Simulation summary

crystal & space group & functional & result \\
\hline
(210)-oriented HgPr$_2$Si$_2$ surface & P4/mbm & r²SCAN & surface energy γ 0.96 J/m2 \\
As$_{16}$Be$_8$SiSn$_7$ & I$\bar{4}$ & r²SCANh & volume per atom 21.7 Å³/atom \\